Calculated properties

HfZrVTe6 (hafnium zirconium vanadium telluride) (R3) | rVV10 | magnetic moment: 0.2 Bohr magnetons per atom